First-principles data

formula	symmetry	case	functional	result
NiP2Zr	P4/nmm	(100) surface plane, t_film = 5.4 Å	AM05	work function Φ 4.05 eV
Cs3CuF6	P-1	-	DFT-LDA	maximum site-projected spin moment 0.000 Bohr magnetons
Au5Cu4Al	P4/mmm	Cd substituting for Au (next to 2 Au and 8 Cu), 1 in 20	GGA-PBEsol	substitution energy E_sub 0.04 eV
CGaTi2	R3m	(11-20) surface plane, t_film = 9.1 Å	PET-OMAD-S (machine-learned potential)	surface energy per unit area 2.38 J m-2